First-principles data

compound & symmetry & system & method & remark & result \\
\hline
Al$_{3}$Sc & Pm$\bar{3}$m & substrate-free layer, 0.71 nm thick, parallel to the (111) plane, 3 layers of atoms, upper face decorated with ordered nitrogen adatoms at an areal density of 3.5 nm⁻² & DFT (r2SCAN) & this method missed its lab check on elements' work functions & mean work function φ (upper and lower surfaces) 4.50 eV \\
surface-bound NH$_{2}$ on the Si-terminated (112) plane of tetragonal-phase MoSi$_{2}$ & - & supercell area of 1.24 nm² & rev-vdW-DF2 & - & Φ(θ = 0.8 nm⁻²) 4.27 eV; Δq$_{Bader}$ per adsorbate (mean, negative for electron gain) at 0.8 nm⁻² -0.74 e \\
epitaxial V strained to the in-plane lattice of Fe(110) & - & 2 ML thick & r2SCAN+rVV10 & - & electron work function 5.28 eV; nearest-neighbour distance between first-layer atoms and substrate Fe atoms 2.51 Å; Bader atomic charge averaged over the first layer 0.33 e; layer-resolved Hirshfeld spin moment per atom of the top layer, absolute value 0.07 μB; d-band center of the top layer relative to the Fermi level 0.83 eV \\
CoSi$_{2}$ & Fm$\bar{3}$m & substrate-free layer, 3.07 nm thick, parallel to the (111) plane, 30-atomic-layer slab, Si-terminated on both sides, unrelaxed spacing of 0.77 Å to the subsurface Co layer, ordered H adlayer of 8.2 atoms/nm² on the top surface & RPBE on rescaled r2SCAN geometries & this method missed its lab check on elements' work functions & mean work function φ (upper and lower surfaces) 4.58 eV \\
initially bare cubic TaN(100), after replacing 10.4 N per nm² by O & - & 0.77 nm² supercell & RPBE//r2SCAN+rVV10 & a rebuilt layer, which a real surface needn't reach; the starting surface has a lower form & WF 4.91 eV; shift in work function (ΔΦ) caused by the surface modification 1.96 eV \\
CH$_{3}$O adsorbed on Co(0001) & - & supercell area of 0.85 nm² & rev-vdW-DF2 & a forced packing, past saturation & Φ(θ = 11.8 nm⁻²) 3.40 eV; Δq$_{Bader}$ per adsorbate (mean, negative for electron gain) at 11.8 nm⁻² -0.55 e \\
C$_{6}$H$_{6}$ adsorbed on Ru(10$\bar{1}$5) & - & supercell area of 1.69 nm² & rev-vdW-DF2 & at best metastable in rev-vdW-DF2; a forced packing, past saturation & Φ(θ = 3.5 nm⁻²) 3.44 eV; Δq$_{Bader}$ per adsorbate (mean, negative for electron gain) at 3.5 nm⁻² -0.43 e \\
CHC adlayer on the Co/Si-terminated CoSi(100) surface & - & supercell area of 1.17 nm² & rev-vdW-DF2 & the surface itself rearranges & Φ(θ = 6.0 nm⁻²) 4.35 eV; Δq$_{Bader}$ per adsorbate (mean, negative for electron gain) at 6.0 nm⁻² -1.05 e; Φ(θ = 6.8 nm⁻²) 4.25 eV; Δq$_{Bader}$ per adsorbate (mean, negative for electron gain) at 6.8 nm⁻² -1.13 e; Φ(θ = 7.7 nm⁻²) 4.06 eV; Δq$_{Bader}$ per adsorbate (mean, negative for electron gain) at 7.7 nm⁻² -1.18 e \\